Simulation summary

Within HSE06+D3, Hf1 O4 Pt1 (space group Cmmm, #65) (started as P2/m) is found to have a volume of 12 Å³ per atom.
Within SG4, As2 Cd1 Fr2 Zn1 (space group P-6m2, #187) (+0.5% biaxial strain in the (0001) plane) is found to have a volume of 33 Å³ per atom.